{"formula": "trigonal intermetallic CoAl₂", "sg": "P-3m1, trigonal", "xc": "EAM (force field)", "remark": "doubtful: it relaxed to a cell whose proportions differ from the given one's by over 8%", "volume [Å³ per atom]": 14.6}